According to PBEsol on HSE06 geometries, interstitial C in zinc-blende GaAs [F-43m] (charge 0, spin 1, about Cs symmetry, nucleus: As with 1 C at 1.84 Å and 2 Ga at 2.41 Å, 1.84 Å from the atom with the most spin) (remark: the isotropic part lacks core polarization; in a test radical the isotropic part was over 25% off the all-electron value) has a Fermi contact hyperfine constant of ⁷⁵As of 1.45 MHz and a b(⁷⁵As) (anisotropic hf term, A∥ = a + 2b) of 91.1 MHz.